Simulation summary

PBEsol on HSE06 geometries gives Y on La's site next to a vacancy of O in hexagonal La2O3 (P-3m1) (charge +1, spin 1/2, on the O site with 6 La at a mean 2.73 Å, about Cs symmetry) a net unpaired spin on all lanthanum atoms combined of 0.63 electrons, a net unpaired spin on all oxygen atoms combined of 0.27 electrons and a net unpaired spin on all yttrium atoms combined of 0.11 electrons.